crystal; symmetry; case; theory; IP [eV]
SiO2; -; (0001) film, about 9 Å thick, with Se for the outermost O; DFT (PBE); 6.4
WO2 (tungsten(IV) oxide); R3m; isolated sheet, layer count 1; DFT-LDA; 6.8
BaAg2SnSe4; I222; (001) surface, 8.6 Å film; DFT (PBE); 5.1
InGa2N3; Cmc21; (100) face, 9.9 Å thick layer; HSE06@PBE; 6.8
wurtzite aluminum monophosphide; -; (11-20) face, 3.9 Å thick layer; WC; 6.1
Li3GaAl2O6; C2/m; (100) face, 13.0 Å thick layer; DFT (PBEsol); 5.0
LaLuY2O6; Cm; (010) surface, 5.5 Å film; r2SCAN meta-GGA; 4.1
chalcopyrite zinc tin diarsenide; I-42d; (110) face, 8.3 Å thick layer; HSE06 hybrid DFT; 5.2